Relaxed structures from a DFT study of interstitial F at the coincidence interface of B20 CoSi(001) with Ti(0001)

They can include metastable forms and reference structures, such as a clean host or a free molecule. Learned potentials proposed many of the starting structures, and made any amorphous part.

A slab (Co72FSi72Ti60, net moment 20.6 μB), relaxed in r2SCAN with the first 39 atoms held:
205
Lattice="8.7644 0 0 -4.3822 13.1466 0 0 0 33.56" pbc="T T F"
Ti 4.428 11.947 12.849
Ti 0.111 4.222 12.916
Ti 4.551 6.603 12.919
Ti 4.497 1.356 13.08
Ti 0.084 9.249 13.068
Ti 2.911 4.484 13.382
Ti -1.334 6.698 13.352
Ti -2.708 9.281 13.414
Ti 7.466 1.507 13.534
Ti 1.796 1.921 13.504
Ti 6.134 4.07 13.548
Ti 3.014 9.566 13.54
Ti 1.827 7.018 13.574
Ti 1.752 12.111 13.559
Ti -1.797 12.254 13.624
Si -0.18 3.221 15.232
Si 4.22 3.202 15.201
Co 0.727 5.451 15.152
Co 5.112 5.558 15.16
Si 4.209 7.787 15.181
Co 0.829 9.996 15.248
Co 0.681 0.978 15.3
Co 5.21 1.097 15.277
Si -0.12 7.792 15.267
Co 5.079 10.062 15.31
Si 4.046 12.08 15.295
Si -0.081 12.095 15.434
Si 2.914 1.052 15.899
Si -1.48 5.448 15.858
Si 2.891 5.506 15.888
Si -1.456 9.915 15.897
Co 2.01 3.299 16.046
Co -2.36 7.752 16.024
Co 6.377 3.297 16.123
Co 2.012 7.764 16.122
Si 7.277 1.048 16.164
Si 2.903 9.891 16.159
Co -2.349 12.098 16.213
Co 1.991 12.1 16.318
Ti 5.706 0.49 6.543
Ti 4.418 2.983 6.55
Ti 1.334 3.102 6.509
Ti 0.041 5.63 6.518
Ti 5.709 5.731 6.497
Ti 4.403 8.275 6.532
Ti 1.312 8.392 6.521
Ti -3.071 11.031 6.545
Ti 0.015 0.374 6.559
Ti -0.003 10.911 6.574
Ti 2.995 0.575 6.847
Ti 7.38 3.212 6.824
Ti 2.995 5.842 6.834
Ti -1.396 8.486 6.839
Ti 2.966 11.113 6.87
Ti 2.922 3.812 8.639
Ti -1.467 6.446 8.614
Ti 7.283 1.191 8.663
Ti 1.275 1.521 8.723
Ti 5.654 4.148 8.716
Ti 1.261 6.804 8.694
Ti 2.907 9.074 8.66
Ti -3.117 9.432 8.712
Ti -1.491 11.726 8.71
Ti 1.232 12.061 8.757
Ti 4.552 1.542 9.046
Ti 0.186 4.185 8.986
Ti 4.595 6.81 8.978
Ti 0.17 9.467 9.047
Ti 4.543 12.067 9.052
Ti 2.836 5.694 10.828
Ti 7.205 3.01 10.928
Ti -1.581 8.262 10.908
Ti 2.744 10.91 10.914
Ti 2.799 0.409 11.008
Ti 6.25 0.415 11.147
Ti 1.845 3.098 11.075
Ti 6.258 5.614 11.08
Ti 0.2 6.151 11.116
Ti 1.826 8.333 11.124
Ti -2.557 10.915 11.139
Ti 0.167 0.892 11.168
Ti 4.497 3.49 11.217
Ti 4.471 8.741 11.163
Ti 0.087 11.411 11.271
Co 4.208 6.795 17.34
Co -0.154 2.401 17.426
Co 4.192 2.366 17.385
Si 0.704 4.635 17.39
Si 5.064 4.641 17.401
Co -0.187 6.768 17.355
Si 5.096 9.033 17.444
Si 0.698 0.237 17.531
Si 5.061 0.258 17.55
Si 0.688 9.016 17.477
Co -0.199 11.127 17.488
Co 4.214 11.191 17.508
Si 2.067 2.446 18.241
Si 2.068 6.807 18.227
Si 6.438 6.812 18.187
Si 6.437 2.445 18.283
Co -1.435 4.571 18.285
Co 2.942 4.584 18.274
Co -1.449 8.947 18.324
Co 2.948 8.951 18.347
Si -2.322 11.182 18.319
Co 2.943 0.197 18.367
Co 7.321 0.208 18.408
Si 2.07 11.191 18.373
Co 0.75 1.141 19.633
Co 5.109 1.139 19.641
Si 4.244 3.276 19.643
Co 0.738 5.496 19.565
Co 5.126 5.502 19.56
Si -0.134 7.623 19.633
Si 4.263 7.629 19.636
Co 0.735 9.861 19.633
Co 5.122 9.864 19.63
Si -0.129 3.275 19.653
Si -0.136 12.022 19.704
Si 4.26 12.029 19.71
Si -1.5 5.452 20.438
Si 2.885 5.452 20.44
Si 2.876 1.081 20.497
Si 7.258 1.084 20.509
Co 2.017 3.322 20.515
Co 6.39 3.32 20.522
Co -2.369 7.676 20.506
Co 2.007 7.676 20.507
Si -1.498 9.816 20.48
Si 2.887 9.816 20.495
Co -2.368 12.074 20.551
Co 2.007 12.075 20.565
Co -0.186 2.402 21.811
Co 4.195 2.404 21.81
Si 0.691 4.632 21.839
Si 5.07 4.636 21.842
Co -0.187 6.76 21.79
Co 4.2 6.763 21.785
Co -0.189 11.143 21.823
Co 4.197 11.147 21.823
Si 0.691 0.256 21.87
Si 5.067 0.256 21.876
Si 0.691 8.998 21.855
Si 5.077 8.999 21.854
Co 2.93 0.209 22.738
Co 7.313 0.208 22.733
Si 2.055 2.45 22.67
Si 6.438 2.453 22.68
Co -1.446 4.588 22.717
Co 2.93 4.585 22.714
Si 2.064 6.815 22.651
Si 6.44 6.816 22.653
Co -1.452 8.959 22.723
Co 2.93 8.957 22.722
Si -2.321 11.204 22.68
Si 2.061 11.2 22.683
Co 0.745 1.135 24.003
Co 5.13 1.136 24.011
Co 0.744 5.514 23.984
Co 5.124 5.509 23.993
Co 0.747 9.888 23.998
Co 5.131 9.889 23.996
Si -0.155 3.267 24.086
Si 4.237 3.272 24.079
Si -0.14 7.647 24.06
Si 4.239 7.642 24.059
Si -0.144 12.033 24.077
Si 4.24 12.034 24.078
Si 2.869 1.069 24.895
Si 7.253 1.059 24.89
Co 1.98 3.297 24.895
Co 6.367 3.279 24.922
Si 2.87 5.445 24.881
Si -1.51 5.459 24.864
Co -2.392 7.68 24.878
Co 1.995 7.671 24.881
Si -1.507 9.832 24.883
Si 2.878 9.822 24.88
Co 1.991 12.048 24.889
Co -2.391 12.058 24.898
Co -0.181 2.356 26.188
Co 4.226 2.362 26.173
Co 4.234 6.749 26.165
Co -0.133 6.76 26.159
Co -0.143 11.126 26.172
Co 4.241 11.114 26.169
Si 5.116 0.238 26.435
Si 0.718 4.591 26.447
Si 5.091 4.603 26.396
Si 0.725 8.976 26.425
Si 5.109 8.976 26.431
Si 0.727 0.222 26.454
Co -1.469 4.568 26.923
Co 7.308 0.115 26.985
Co 2.916 0.154 27.011
Co 2.908 4.537 27.01
Si 2.091 6.741 27.047
Si 6.483 6.746 27.028
Co -1.468 8.921 27.001
Co 2.914 8.911 27.003
Si 2.091 11.107 27.041
Si 2.072 2.363 27.06
Si -2.285 11.128 27.057
Si 6.477 2.33 27.219
F 6.165 2.47 28.809

A slab (Co72FSi72Ti60, net moment 20.4 μB), relaxed in r2SCAN with the first 39 atoms held:
205
Lattice="8.7644 0 0 -4.3822 13.1466 0 0 0 33.56" pbc="T T F"
Ti 4.428 11.947 12.849
Ti 0.111 4.222 12.916
Ti 4.551 6.603 12.919
Ti 4.497 1.356 13.08
Ti 0.084 9.249 13.068
Ti 2.911 4.484 13.382
Ti -1.334 6.698 13.352
Ti -2.708 9.281 13.414
Ti 7.466 1.507 13.534
Ti 1.796 1.921 13.504
Ti 6.134 4.07 13.548
Ti 3.014 9.566 13.54
Ti 1.827 7.018 13.574
Ti 1.752 12.111 13.559
Ti -1.797 12.254 13.624
Si -0.18 3.221 15.232
Si 4.22 3.202 15.201
Co 0.727 5.451 15.152
Co 5.112 5.558 15.16
Si 4.209 7.787 15.181
Co 0.829 9.996 15.248
Co 0.681 0.978 15.3
Co 5.21 1.097 15.277
Si -0.12 7.792 15.267
Co 5.079 10.062 15.31
Si 4.046 12.08 15.295
Si -0.081 12.095 15.434
Si 2.914 1.052 15.899
Si -1.48 5.448 15.858
Si 2.891 5.506 15.888
Si -1.456 9.915 15.897
Co 2.01 3.299 16.046
Co -2.36 7.752 16.024
Co 6.377 3.297 16.123
Co 2.012 7.764 16.122
Si 7.277 1.048 16.164
Si 2.903 9.891 16.159
Co -2.349 12.098 16.213
Co 1.991 12.1 16.318
Ti 5.706 0.489 6.544
Ti 4.419 2.982 6.55
Ti 1.333 3.101 6.51
Ti 0.041 5.629 6.518
Ti 5.709 5.731 6.498
Ti 4.403 8.274 6.532
Ti 1.312 8.391 6.521
Ti -3.071 11.03 6.545
Ti 0.016 0.373 6.559
Ti -0.002 10.91 6.574
Ti 2.995 0.575 6.847
Ti 7.38 3.212 6.824
Ti 2.995 5.842 6.835
Ti -1.396 8.486 6.84
Ti 2.965 11.114 6.87
Ti 2.922 3.811 8.639
Ti -1.468 6.446 8.614
Ti 7.283 1.191 8.663
Ti 1.274 1.521 8.723
Ti 5.654 4.148 8.717
Ti 1.261 6.804 8.694
Ti 2.907 9.074 8.659
Ti -3.118 9.432 8.712
Ti -1.491 11.726 8.709
Ti 1.232 12.061 8.757
Ti 4.553 1.542 9.046
Ti 0.187 4.185 8.986
Ti 4.595 6.81 8.978
Ti 0.17 9.467 9.047
Ti 4.543 12.067 9.052
Ti 2.836 5.694 10.828
Ti 7.204 3.01 10.927
Ti -1.582 8.262 10.908
Ti 2.744 10.91 10.914
Ti 2.799 0.409 11.008
Ti 6.251 0.415 11.147
Ti 1.845 3.098 11.075
Ti 6.258 5.614 11.08
Ti 0.2 6.151 11.116
Ti 1.826 8.333 11.124
Ti -2.557 10.915 11.139
Ti 0.167 0.893 11.168
Ti 4.497 3.49 11.217
Ti 4.471 8.741 11.163
Ti 0.088 11.411 11.271
Co 4.208 6.796 17.34
Co -0.154 2.4 17.425
Co 4.192 2.365 17.384
Si 0.704 4.635 17.389
Si 5.064 4.641 17.399
Co -0.187 6.769 17.356
Si 5.097 9.034 17.445
Si 0.698 0.236 17.531
Si 5.06 0.256 17.55
Si 0.688 9.018 17.478
Co -0.199 11.127 17.489
Co 4.214 11.191 17.509
Si 2.066 2.445 18.241
Si 2.068 6.809 18.226
Si 6.439 6.815 18.186
Si 6.437 2.443 18.281
Co -1.434 4.572 18.282
Co 2.942 4.585 18.271
Co -1.45 8.949 18.326
Co 2.947 8.952 18.349
Si -2.322 11.182 18.321
Co 2.942 0.195 18.367
Co 7.321 0.206 18.409
Si 2.069 11.191 18.374
Co 0.751 1.139 19.632
Co 5.109 1.137 19.641
Si 4.243 3.274 19.639
Co 0.737 5.499 19.561
Co 5.126 5.504 19.555
Si -0.133 7.626 19.633
Si 4.264 7.632 19.634
Co 0.735 9.861 19.638
Co 5.122 9.864 19.633
Si -0.128 3.275 19.65
Si -0.137 12.021 19.707
Si 4.26 12.028 19.713
Si -1.501 5.454 20.434
Si 2.884 5.454 20.432
Si 2.876 1.08 20.497
Si 7.258 1.082 20.509
Co 2.018 3.323 20.512
Co 6.391 3.319 20.516
Co -2.368 7.681 20.509
Co 2.006 7.68 20.515
Si -1.499 9.818 20.484
Si 2.887 9.816 20.5
Co -2.368 12.073 20.555
Co 2.006 12.074 20.569
Co -0.183 2.403 21.803
Co 4.193 2.405 21.808
Si 0.695 4.637 21.836
Si 5.067 4.634 21.821
Co -0.189 6.759 21.792
Co 4.185 6.767 21.779
Co -0.191 11.143 21.828
Co 4.196 11.145 21.831
Si 0.69 0.256 21.871
Si 5.064 0.257 21.878
Si 0.692 9 21.865
Si 5.073 8.999 21.863
Co 2.929 0.208 22.74
Co 7.31 0.206 22.734
Si 2.062 2.451 22.669
Si 6.436 2.452 22.671
Co -1.44 4.597 22.71
Co 2.936 4.59 22.704
Si 2.063 6.816 22.663
Si 6.445 6.826 22.652
Co -1.454 8.959 22.733
Co 2.931 8.956 22.735
Si -2.325 11.202 22.688
Si 2.058 11.2 22.691
Co 5.121 5.528 23.927
Co 0.749 1.134 24.003
Co 5.115 1.139 24.012
Co 0.746 5.517 23.988
Co 0.743 9.89 24.009
Co 5.123 9.886 24.011
Si -0.144 3.275 24.059
Si 4.256 3.307 24.108
Si -0.152 7.638 24.068
Si 4.228 7.631 24.097
Si -0.147 12.034 24.083
Si 4.238 12.034 24.081
Si 2.881 1.081 24.895
Si 7.249 1.074 24.875
Co 1.989 3.298 24.877
Co 6.388 3.289 24.86
Si -1.573 5.434 24.901
Si 2.917 5.442 24.877
Co -2.411 7.67 24.9
Co 1.99 7.669 24.892
Si -1.516 9.825 24.894
Si 2.868 9.826 24.895
Co -2.395 12.059 24.904
Co 1.987 12.062 24.905
Co -0.161 2.369 26.154
Co 4.241 2.391 26.209
Co -0.164 6.741 26.158
Co 4.239 6.717 26.244
Co -0.157 11.129 26.181
Co 4.224 11.128 26.181
Si 0.707 0.224 26.43
Si 5.085 0.227 26.431
Si 0.708 4.601 26.406
Si 0.709 8.975 26.423
Si 5.092 8.969 26.456
Co 2.893 0.157 27.018
Co 7.276 0.172 27.014
Si 2.066 2.364 27.028
Si 6.457 2.401 27.011
Co -1.474 4.537 27.004
Co 2.885 4.533 26.957
Si 2.07 6.729 27.032
Si 6.474 6.738 27.044
Co -1.478 8.913 27.011
Co 2.891 8.916 27.015
Si -2.3 11.12 27.063
Si 2.083 11.131 27.062
Si 5.078 4.607 27.464
F 4.881 4.66 29.082
